We ran DFT-PBEsol on α-cristobalite SiO2 and found that its unit cell dimension a is 5.045 Å, its c is 7.035 Å, its mass per unit volume is 2.228 g/cm3, its average nearest-neighbor distance is 1.620 Å and its minimum atomic pair distance r_min is 1.620 Å. In the lab, SiO2 (P41212) shows a = 4.973, c = 6.927 Å (low cristobalite, from used silica brick, X-ray diffraction) and a density of 2.26 g/cm³ (cristobalite, X-ray density, phase in fly ash sintered at 1200 C, X-ray diffraction).